Calculated properties

| Formula | Method | Remark | Result |
|---|---|---|---|
| H in the Rh matrix with 2000 ppm Ir solute at +0.75 GPa and a temperature of 150 °C | PBE with harmonic transition-state theory and trapping | positive pressure is hydrostatic tension | log₁₀[D$_{app}$/(m² s⁻¹)] -12.01 |
| H in the Mo matrix with 50 ppm Ti solute at −1.5 GPa and a temperature of 141 °C | PBE with harmonic transition-state theory and trapping | positive pressure is hydrostatic tension | log₁₀[D$_{app}$/(m² s⁻¹)] -8.645; base-10 logarithm of the permeability coefficient in mol/(m s Pa^½) -16.61 |
| H in the Rh matrix with 100 ppm Pd solute at +1.5 GPa and a temperature of 135 °C | PBE with harmonic transition-state theory and trapping | positive pressure is hydrostatic tension | log₁₀[D$_{app}$/(m² s⁻¹)] -12.15; base-10 logarithm of the permeability coefficient in mol/(m s Pa^½) -14.91 |